{"formula": "Sc3SbIn2F14", "sg": "Imm2, #44", "case": "under 20 GPa pressure", "xc": "r²SCAN", "remark": "doubtful", "harmonic mean of the directional hole effective masses [mₑ]": 3.587}
{"formula": "C20H16Br2", "sg": "P-1, #2", "xc": "LDA", "harmonic mean of the directional hole effective masses [mₑ]": 4.648}
{"formula": "Al3Ga4P6As", "sg": "R3m, #160", "xc": "r²SCAN", "harmonic mean of the directional hole effective masses [mₑ]": 0.337}
{"formula": "TlNaGeF6", "sg": "F-43m, #216", "xc": "PBEsol", "remark": "doubtful", "harmonic mean of the directional hole effective masses [mₑ]": 1.591}
{"formula": "Zn5CdS6", "sg": "R3, #146", "xc": "mBJ", "harmonic mean of the directional hole effective masses [mₑ]": 0.670}
{"formula": "NaAuH2S2", "sg": "Pm", "case": "on the lattice of NaAgH2S2", "xc": "r²SCAN", "harmonic mean of the directional hole effective masses [mₑ]": 1.298}
{"formula": "NbCrBa2O6", "sg": "Fm-3m, #225", "case": "uniaxially strained by -1.6% along [111]", "xc": "r2SCAN+rVV10", "remark": "not the ground state; doubtful", "harmonic mean of the directional hole effective masses [mₑ]": 2.873}
{"formula": "InSeO3F", "sg": "P-1", "xc": "vdW-DF-cx", "harmonic mean of the directional hole effective masses [mₑ]": 2.689}